Simulation summary

LAK run on PdNi3GeSi3 (R3) finished: N(E) within ~0.2 eV of EF = 0.341 states/eV per atom
r²SCAN run on RuMnSi2 (P21, No. 4) finished: N(E) within ~0.2 eV of EF = 0.571 states/eV per atom, spin polarization around the Fermi energy = 0.21 %, maximum local spin moment = 2.529 μB
HISS run on Sr3C (Cmme, No. 67) finished: N(E) within ~0.2 eV of EF = 0.689 states/eV per atom
HSE run on AuPd3Ti4 (Pm, No. 6) finished: N(E) within ~0.2 eV of EF = 0.475 states/eV per atom, spin polarization around the Fermi energy = 7.93 %, maximum local spin moment = 1.107 μB
TPSS run on Ti2Zr2C3N (R-3m, No. 166) finished: N(E) within ~0.2 eV of EF = 0.241 states/eV per atom
DFT-LDA run on HfSnMgN (Cmcm) finished: N(E) within ~0.2 eV of EF = 0.387 states/eV per atom
rev-vdW-DF2 run on ZrTiSe3Te (Cm), -3% biaxial strain in the (100) plane, other dimensions held finished: N(E) within ~0.2 eV of EF = 0.296 states/eV per atom, total energy per atom referenced to zero strain = 17.77 meV/atom, mean biaxial stress (tension positive) = -3.877 GPa
WC run on Nb5Ta (P-62m), on the lattice of Hf5Ta finished: N(E) within ~0.2 eV of EF = 1.828 states/eV per atom
GGA-PBEsol run on CuCo2W (I4/mmm, No. 139) finished: N(E) within ~0.2 eV of EF = 0.551 states/eV per atom, Fermi-surface average of vF = 3.900 10⁵ m/s, arithmetic mean of the Voigt and Reuss shear moduli = 118.5 GPa, Hill-averaged Young's modulus = 311.5 GPa, C11 = 366.7 GPa, C12 = 223.7 GPa
GGA-PBEsol run on NiNb2Sb (P21/m, No. 11), keeping the Nb2NiAs lattice finished: N(E) within ~0.2 eV of EF = 0.616 states/eV per atom, arithmetic mean of the Voigt and Reuss shear moduli = 73.39 GPa, Hill-averaged Young's modulus = 203.0 GPa, Poisson's ratio νH in the Hill approximation = 0.383, aggregate compressional wave velocity VP = 6.194 km s⁻¹, vt (polycrystal) = 2.698 km s⁻¹
GGA-PBEsol run on antiperovskite AlLu3C (Pm-3m, No. 221) finished: N(E) within ~0.2 eV of EF = 0.216 states/eV per atom
HSE run on Rh4Co (I4/m, No. 87) finished: N(E) within ~0.2 eV of EF = 0.697 states/eV per atom, spin polarization around the Fermi energy = 4.26 %, arithmetic mean of the Voigt and Reuss shear moduli = 115.5 GPa, Hill-averaged Young's modulus = 294.7 GPa, C11 = 362.1 GPa, C12 = 147.6 GPa
r2SCAN+D3(BJ) run on Sc4As3S (Cmmm), on the lattice of Sc4P3S finished: N(E) within ~0.2 eV of EF = 0.204 states/eV per atom
SG4 run on AlMnB (Cmmm, No. 65) finished: N(E) within ~0.2 eV of EF = 0.492 states/eV per atom
BEEF-vdW run on Cr4Mo2V3 (P-3m1, No. 164), at p = 20 GPa finished: N(E) within ~0.2 eV of EF = 0.565 states/eV per atom
WC run on AlCuPt2 (P2/m, No. 10) finished: N(E) within ~0.2 eV of EF = 0.501 states/eV per atom, Fermi-surface average of vF = 4.951 10⁵ m/s
PBEsol+SOC run on Zn2Pd3Nb (P4/mmm, No. 123) finished: N(E) within ~0.2 eV of EF = 0.400 states/eV per atom
WC run on mercury telluride (P63/mmc, No. 194), at p = 2 GPa finished: N(E) within ~0.2 eV of EF = 0.501 states/eV per atom, Fermi-surface average of vF = 3.792 10⁵ m/s
rVV10 run on V2FeTeS5 (Cm, No. 8), keeping the FeNb2TeS5 lattice finished: N(E) within ~0.2 eV of EF = 0.597 states/eV per atom, spin polarization around the Fermi energy = -65.57 %, maximum local spin moment = 2.328 μB
r²SCAN run on Cu7Li3 (C2/m, No. 12) finished: N(E) within ~0.2 eV of EF = 0.302 states/eV per atom
DFT-LDA run on hexagonal Sb2Te (P-3m1), -1.5% uniaxial strain along [11-20] finished: N(E) within ~0.2 eV of EF = 0.075 states/eV per atom
GGA-PBEsol run on Pd3PtMg2 (Cmmm, No. 65), (001)-plane biaxial strain: +0.75% finished: N(E) within ~0.2 eV of EF = 0.456 states/eV per atom, total energy per atom referenced to zero strain = 0.487 meV/atom, mean biaxial stress (tension positive) = 0.761 GPa
r²SCAN run on InCo2Fe (P4/mmm, No. 123) finished: N(E) within ~0.2 eV of EF = 0.699 states/eV per atom, Fermi-surface average of vF = 2.918 10⁵ m/s, spin polarization around the Fermi energy = -52.58 %, maximum local spin moment = 3.044 μB
r²SCAN run on LaTiAl2O6 (P-3m1), on the lattice of LaLuAl2O6 finished: N(E) within ~0.2 eV of EF = 0.396 states/eV per atom, spin polarization around the Fermi energy = 100 %, maximum local spin moment = 0.922 μB
r²SCAN run on Au2Rh7 (P-31m, No. 162) finished: N(E) within ~0.2 eV of EF = 1.677 states/eV per atom
HSE03 run on Ti3Pd5 (P4/mmm), +2.4% uniaxial strain along [100] finished: N(E) within ~0.2 eV of EF = 0.521 states/eV per atom, total energy per atom referenced to zero strain = 1.329 meV/atom, uniaxial stress (tension positive) = 1.149 GPa
GGA-PBEsol run on CaLaFe4Ge4 (P4/mmm) finished: N(E) within ~0.2 eV of EF = 0.939 states/eV per atom, spin polarization around the Fermi energy = -49.29 %, arithmetic mean of the Voigt and Reuss shear moduli = 52.85 GPa, Hill-averaged Young's modulus = 137.3 GPa, C11 = 200.3 GPa, C12 = 65.35 GPa
GGA-PBEsol run on InGa2B2Bi5 (R3m, No. 160), (0001)-plane biaxial strain: +1.2% finished: N(E) within ~0.2 eV of EF = 0.199 states/eV per atom, mean biaxial stress (tension positive) = 1.008 GPa
r2SCAN+SOC run on Bi4Cu2Ag (R-3m, No. 166), at p = 1.5 GPa finished: N(E) within ~0.2 eV of EF = 0.437 states/eV per atom
HSE03 run on HgCdTe2 (P4/mmm, No. 123) finished: N(E) within ~0.2 eV of EF = 0.401 states/eV per atom, Fermi-surface average of vF = 6.779 10⁵ m/s
GGA-PBEsol run on V2NbP (Cmcm, No. 63), -3% biaxial strain parallel to (001), zero out-of-plane strain finished: N(E) within ~0.2 eV of EF = 0.577 states/eV per atom, total energy per atom referenced to zero strain = 43.28 meV/atom, mean biaxial stress (tension positive) = -17.88 GPa
OFR2 run on Cu4Ti3Co (P4mm, No. 99) finished: N(E) within ~0.2 eV of EF = 0.985 states/eV per atom